WC run on rock salt hafnium nitride [Fm3̄m], sulfur replacing nitrogen, 1 in 16 finished: DOS within ~0.4 eV of EF = 0.288 states/eV per atom
GGA-PBE run on Rh₃Hf₃SiGe₂ [P6̄] finished: DOS within ~0.4 eV of EF = 0.571 states/eV per atom
LAK run on Si5C [P-6m2], neutral Si vacancy (site 4 of 5), 36-atom cell finished: DOS within ~0.4 eV of EF = 0.170 states/eV per atom
LDA run on SnAgAu₂ [P6̄m2], arsenic replacing tin, 1 in 8 finished: DOS within ~0.4 eV of EF = 0.447 states/eV per atom
GGA-PBEsol run on GaInPt [F4̄3m], silver replacing indium, 1 in 8 finished: DOS within ~0.4 eV of EF = 0.398 states/eV per atom
PW91 run on WHfO₅ [Pm], neutral oxygen vacancy (site 5 of 5), 28-atom cell (remark: doubtful: the average over energy may be far from the value at the Fermi level itself, and can even change the other way) finished: DOS within ~0.4 eV of EF = 0.132 states/eV per atom
r²SCAN run on NiPdSi [P31m] finished: DOS within ~0.4 eV of EF = 0.232 states/eV per atom
GGA-PBEsol run on InNiTh [P6̄2m], platinum replacing nickel (next to 3 In and 6 Th), 11.1% Pt finished: DOS within ~0.4 eV of EF = 0.614 states/eV per atom
GGA-PBEsol run on GaIn₂Sb₃ [P3m1], tin replacing indium (site 1 of 2), 1 in 8 finished: DOS within ~0.4 eV of EF = 0.138 states/eV per atom
rev-vdW-DF2 run on HfTaTe4 [P2/m] (remark: doubtful: a reported test of magnetic order or of stability may not show what is said of it) finished: DOS within ~0.4 eV of EF = 0.504 states/eV per atom
r²SCAN run on Rh₅Pt₃ [I4/mmm] finished: DOS within ~0.4 eV of EF = 1.492 states/eV per atom
GGA-PBE run on TaWMo2 [P2/m], Zr substituting for Ta, 12.5% Zr finished: DOS within ~0.4 eV of EF = 0.483 states/eV per atom
optB86b-vdW run on BiGaZr₂Te₂ [P4̄m2], neutral antisite gallium on the tellurium sublattice, 24-atom cell finished: DOS within ~0.4 eV of EF = 0.339 states/eV per atom
GGA-PBEsol run on NbPt2Al3 [Pmc21] finished: DOS within ~0.4 eV of EF = 0.465 states/eV per atom
GGA-PBE run on TiNbSiGe [Cm], Mn substituting for Ti, 1 in 8 finished: DOS within ~0.4 eV of EF = 0.517 states/eV per atom, spin polarisation in the vicinity of the Fermi level = 2.25 %, net magnetic moment of the simulation cell (spin only) = 2.982 Bohr magnetons, maximum site-projected spin moment = 2.769 Bohr magnetons
SCAN run on Mo₃TaS₆Se₂ [Pm] (remark: doubtful: the average over energy may be far from the value at the Fermi level itself, and can even change the other way) finished: DOS within ~0.4 eV of EF = 0.242 states/eV per atom
PW91 run on L12 PtAu3 [Pm-3m] finished: DOS within ~0.4 eV of EF = 0.444 states/eV per atom, mixing energy relative to Pt and Au in the Fm3̄m structure = 46.78 meV/atom
GGA-PBEsol run on CaF2-type platinum dialuminide, indium replacing aluminum, 1 in 16 finished: DOS within ~0.4 eV of EF = 0.387 states/eV per atom
r²SCAN run on ZrHfAl₄C₅ [R3m], neutral antisite hafnium on the aluminum sublattice (site 2 of 4), 33-atom cell finished: DOS within ~0.4 eV of EF = 0.094 states/eV per atom
r²SCAN run on GeSi₂C₂Sn [P3m1] finished: DOS within ~0.4 eV of EF = 0.085 states/eV per atom
GGA-PBE run on Fe (iron) [I4/mmm] finished: DOS within ~0.4 eV of EF = 1.272 states/eV per atom, maximum site-projected spin moment = 1.586 Bohr magnetons [experiment: Fe (fcc, Fm-3m): ordered moment = 0.7 μB (for Fe, metastable fcc phase)]
optB88-vdW run on Sn₃Si₅C₄Ge₄ [P3m1], neutral germanium vacancy (site 4 of 4), 48-atom cell (remark: doubtful: the cells may differ in a second way, such as a distortion that only some of them made, so their differences needn't come from the stated change) finished: DOS within ~0.4 eV of EF = 0.122 states/eV per atom
rev-vdW-DF2 run on Bi₃Na [P6₃/mmc], neutral bismuth vacancy, 24-atom cell finished: DOS within ~0.4 eV of EF = 0.445 states/eV per atom
GGA-PBEsol run on Al₆Cu₅Rh [Pmmm], neutral antisite rhodium on the copper sublattice (next to 8 Al and 6 Cu), 24-atom cell finished: DOS within ~0.4 eV of EF = 0.250 states/eV per atom